First-principles data

orthorhombic CoHfNiZr (space group Amm2) was studied in DFT (r2SCAN), where its nearest neighbours (Co–Ni) equals 2.64 Å, its nearest neighbours (Hf–Ni) equals 2.66 Å and its nearest neighbours (Zr–Co) equals 2.66 Å.
Within r2SCAN+rVV10, monoclinic CaC8O4F4·4H2O (space group P21/m) is found to have a hole density of states mass of 13 m_e, an effective density of valence states at 300 K of 1.2e+21 per cm³ and a distance to the next valence band of 0.00 eV.